Computed values

[r²SCAN+rVV10] amorphous GeSe, reaction Ge-Se + HF → Ge-F + H-Se of one molecule with one Ge-Se bond, mean over 3 typical bonds (remark: barely checked against measurements; a learned potential made the glass; probably about 0.2 eV too low, to judge by coupled cluster on molecules; many such bonds gave no path; at some sites the attacked bond doesn't fully break): TS energy (relative to the isolated molecule and bare glass) = 1.07 eV, reaction barrier measured from the molecule's most stable state beside the bond = 1.19 eV
[HSE06 on r²SCAN geometries] Ce-doped MgZnO2 (Pmc2₁), 12.5% Ce_Mg, 2.6×10²¹ cm⁻³, ordered alloy, neutral dopants in a periodic supercell, undoped r2SCAN lattice parameters, without SOC (remark: this method missed its lab check; the Fermi level is uncertain): Fermi energy measured from the top of the valence band = 5.263 eV, shift of the absorption edge to higher energy = 1.447 eV
[LAK on r²SCAN geometries] amorphous ternary oxide containing indium and gallium in a mole ratio of 1 to 2, In atom (bonded to 5 O; 3.40 Å from the defect) at interstitial H (charge -1; as a hydroxyl; nearest metals Ga at 2.5 Å, Ga at 2.6 Å, In at 2.9 Å, In at 3.1 Å and Ga at 3.3 Å) (remark: such values missed their lab check, which had only other elements; a learned potential made the glass; it may ionize in a larger cell; metals trap two of the electrons, and in HSE06 such forms are almost never as stable as charge +1): quadrupole coupling constant C_Q of ¹¹⁵In = -210 MHz
[RPBE//r²SCAN+rVV10] Br-covered CoSi2(111), Si-Co-Si trilayer terminated (12.8 Br per nm², starting from the bare surface), reaction 1/2 Br2(g) → Br(surface), 1.10 nm² supercell (remark: not checked against measurements; a rebuilt layer, which a real surface needn't reach): coverage-averaged reaction energy, 0 → this coverage = -0.92 eV, coverage-averaged reaction energy, 8.2 nm⁻² → this coverage = -0.41 eV
[r²SCAN on HSE06 geometries] rutile SnO2 (P4_2/mnm), Rh_Sn defect, charge +1, spin 1, about D2h symmetry, nucleus: Sn with 6 O at 2.06 to 2.08 Å, 5.87 Å from the atom with the most spin, mean of 4 alike: net spin within the atom's Voronoi cell = 0.000 electrons
[binary-encounter-Bethe (BEB) theory on G0W0 levels//ωB97X-D3(BJ)] gaseous HfH4, name: hafnium tetrahydride (remark: not checked against measurements): electron-impact total ionization cross section (TICS) at 12 eV = 0.323 Å², electron-impact total ionization cross section (TICS) at 15 eV = 1.75 Å², electron-impact total ionization cross section (TICS) at 20 eV = 3.72 Å², electron-impact total ionization cross section (TICS) at 30 eV = 5.77 Å², electron-impact total ionization cross section (TICS) at 50 eV = 6.85 Å², electron-impact total ionization cross section (TICS) at 70 eV = 6.86 Å²
[DD-PBE0 on HSE06 geometries] monoclinic HfO2 (P21/c), C on O's site next to Sc on Hf's site, charge 0, spin 1/2, on the O site with 3 Hf at a mean 2.08 Å, about C1 symmetry: combined contribution of all carbon atoms to the net spin magnetisation = 0.64 electrons, combined contribution of all hafnium atoms to the net spin magnetisation = 0.10 electrons, combined contribution of all oxygen atoms to the net spin magnetisation = 0.25 electrons, combined contribution of all scandium atoms to the net spin magnetisation = 0.01 electrons
[TASK on r²SCAN geometries] ZnTe (F-43m) with I on 3.12% of the Te sites (5.6×10²⁰ cm⁻³), periodic array of neutral dopants, at the undoped r2SCAN+rVV10 lattice, no spin-orbit coupling (remark: the same calculation in HSE06 missed its lab check): calculated Δ(EC − EV) of the pristine host with the same density n of jellium-compensated electrons = -0.024 eV
[r²SCAN+rVV10] vacancy-compensated In-doped Pca2₁ ZrO2, In on 6.25% of cation sites and vacancies on 1.56% of O sites, in-plane cell vectors of the polar phase's (001) plane scaled by 0% biaxial strain, own orientation of lowest energy, one special quasi-random Zr30In2O63 cell (remark: not checked against measurements): energy difference from the polar Pca2_1 film, E − E_film(Pca2_1) = 0.0 meV per formula unit
[r²SCAN + Landauer transport] bcc W Σ3 (112)[1-10] coherent twin boundary with C at the boundary, interstitial solute, 2.71×10¹⁴ atoms/cm² (remark: this method missed its lab check on pure metals' clean boundaries; may not be converged): RA_doped − RA_clean = 0.23 fΩ m², RA product = 1.23 fΩ m², R̄ = 50.6 %, Landauer conductance divided by cross-sectional area = 0.4133 ×10¹⁵ S/m²
[LAK on r²SCAN geometries] a-In–Ga–Zn–O with cation ratio In:Ga:Zn = 2:1:1, Zn atom (bonded to 5 O; to 4 O without the defect; 3.57 Å from the defect) at an O vacancy holding one H (charge -1; as H on metal; the missing O was bonded to 3 In and 1 Zn; nearest metals In at 1.8 Å, In at 2.1 Å, Zn at 2.2 Å, In at 2.3 Å and Ga at 3.2 Å) (remark: such values missed their lab check; a learned potential made the glass; it may ionize in a larger cell; metals trap two of the electrons, and in HSE06 such forms are almost never as stable as charge +1): zinc-67 quadrupolar coupling C_Q = -30.6 MHz
[LAK on r²SCAN geometries] a-In–Ga–Zn–O with cation ratio In:Ga:Zn = 2:1:3, Zn atom (bonded to 4 O at 1.93 to 2.03 Å), undefected host, quenched structure no. 5 (remark: such values missed their lab check; a learned potential made the glass): zinc-67 quadrupolar coupling C_Q = 15.4 MHz
[rev-vdW-DF2] the reaction cyclo[CH2CH2CH2CH2CH2CH2CH2CH]* → cyclo[CH2CH2CH2CH2CH2CH2CHCH]* + H* on Al/Cu-terminated θ-CuAl2(101) (remark: not checked against measurements): reaction energy at infinite separation of the adsorbed species = 0.51 eV
[r²SCAN+rVV10] Nb_5 cluster supported on a WSe2 monolayer, lowest-lying isomer found, unreacted with the support (remark: this method missed its lab check; the intact adatom is only metastable; the program warned about an electronic state): average adatom–adatom binding energy per atom of the cluster, isolated-adatom reference (positive = attractive) = 2.39 eV, E_(N−1) + E1 − EN (adsorbed clusters and isolated adatom) = 3.70 eV
[G0W0@ωB97X-D3(BJ)//ωB97X-D3(BJ)] gaseous TaO(OMe), name: methoxooxotantalum (remark: not checked against measurements; spin-contaminated): binding energy of occupied level 1, counted from the highest, with levels of like energy grouped = 7.4 eV, binding energy of occupied level 2, counted from the highest, with levels of like energy grouped = 11.8 eV, binding energy of occupied level 3, counted from the highest, with levels of like energy grouped = 12.1 eV, binding energy of occupied level 4, counted from the highest, with levels of like energy grouped = 12.3 eV, binding energy of occupied level 5, counted from the highest, with levels of like energy grouped = 12.7 eV, binding energy of occupied level 6, counted from the highest, with levels of like energy grouped = 16.3 eV
[DD-r²SCAN] α-Al2O3, As_Al defect, total spin moment of 0 μB in the +2 charge state and 1 μB in the +1 charge state (remark: one charge is never the lowest (negative U)): generalised configuration coordinate offset ΔQ between the +2 and +1 charge states = 1.75 amu^½ Å, largest atomic displacement between the +2 and +1 charge states = 0.20 Å